Computed values

| formula | space group | system | method | remark | ΔE_sub [eV] |
|---|---|---|---|---|---|
| D019 MgCd3 | P63/mmc | Pb substituting for Cd, 1 in 18 | DFT-PBE | - | 0.38 |
| TiSnS₂Se₂ | #156 | Bi-on-Sn substitution (Bi_Sn), 1 out of 4 | DFT-r2SCAN | doubtful: it includes the strain energy of another functional's geometry | 1.53 |
| Ga₃AlAsP₂Sb | #39 | Si-on-Al substitution (Si_Al), 1 out of 4 | PET-MAD-S 1.6 (machine-learned potential) | - | 1.53 |
| CSi7 | R3 | As substituting for Si (site 3 of 3), 1 in 28 | DFT-PBEsol | - | 0.38 |
| strontium tin oxide (SrSnO₃) | #74 | Cl-on-O substitution (Cl_O) (3-fold site), 1 out of 24 | WC | doubtful: it includes the strain energy of another functional's geometry | 2.72 |
| In₃PSb₂ | #156 | Pb-on-In substitution (Pb_In) (next to 4 Sb), 1 out of 12 | PBE+D3(BJ) | doubtful: it includes the strain energy of another functional's geometry | 0.89 |
| TaTe2 | P63/mmc | P substituting for Te, 1 in 16 | DFT (LDA) | doubtful: it includes the strain energy of another functional's geometry | 0.19 |
| lithium nitride hydride (Li₄NH) | #15 | O-on-N substitution (O_N), 1 out of 4 | r²SCAN+D3(BJ) | doubtful: it includes the strain energy of another functional's geometry | -2.31 |